RuNi4Al5 (P4/m), neutral Al vacancy defect (VAl) (14-fold site), 30-atom supercell / r2SCAN / avg. 1NN radial relaxation around the defect (+ outward, − inward): -0.024 Å / maximum host-atom displacement Δr_max: 0.042 Å
Nb2Rh (I4/mcm), (100) surface, 9.3 Å film / HSE06 / density of states N(E) averaged over approximately EF ± 0.2 eV: 0.861 states/eV per atom
ordered YTe0.5Se0.5 (P4mm) / HSE06 / density of states N(E) averaged over approximately EF ± 0.2 eV: 0.389 states/eV per atom / Fermi velocity averaged over the Fermi surface: 6.610 10⁵ m/s
Ba2AgAu4Sb3 (C222) / r2SCAN / density of states N(E) averaged over approximately EF ± 0.4 eV: 0.290 states/eV per atom